Simulation summary

According to PET-OMat-S+D3(BJ) (machine-learned potential), GaSBr [C2/m] has a Voigt–Reuss–Hill shear modulus of 10.59 GPa, a polycrystalline Young's modulus (Hill) of 26.40 GPa and a Poisson's ratio (Voigt–Reuss–Hill average) of 0.247.
At the LDA level, CaCo2SiSb [I4mm] shows a density of states within about 0.2 eV of the Fermi energy of 0.650 states/eV per atom.